hexagonal Hf (P6₃/mmc), Mn in solid solution
functional: RPBE on r²SCAN geometries
remark: the same calculation in r2SCAN missed its lab check
equilibrium activation energy of diffusion as an interstitial, from its most stable site: 1.57 eV

orthorhombic MoN (Pnma), Li in solid solution, chemical-potential range limited by precipitation of the pure elements or by vacancies forming spontaneously, without other compounds as competing phases
functional: optB86b-vdW on r²SCAN geometries
remark: not checked against measurements; the perfect host can distort, which makes this less sure; this route is in doubt
equilibrium activation energy of diffusion as an interstitial, from its most stable site (Mo-rich): 6.16 eV
equilibrium activation energy of diffusion as an interstitial, from its most stable site (N-rich): 7.24 eV